Calculated properties

## HgTiO₂Cl₂ (Pmm2)
MACE-MPA-0+D3(BJ) (machine-learned potential) results
lowest zone-center optical phonon frequency (negative if imaginary): -181.5 cm^-1

## SnGeSi4 (P3m1)
LAK results
ΔE_f: 0.14 eV atom⁻¹